At the r²SCAN level, an In atom (bonded to 6 O; to 5 O without the defect; 2.73 Å from the defect) at interstitial H (charge -1; as a hydroxyl; nearest metals Zn at 2.6 Å, In at 2.7 Å, In at 2.7 Å, Ga at 3.0 Å and Ga at 3.3 Å) in reduced-density amorphous InGaZnO$_{4}$ (ρ = 5.24 g cm⁻³) (remark: such values missed their lab check, which had only other elements; a learned potential made the glass; metals trap two of the electrons, and in HSE06 such forms are almost never as stable as charge +1; includes a lasting rearrangement of the glass) shows a QCC C_Q for In-115 of 104 MHz and a quadrupolar asymmetry of 0.06.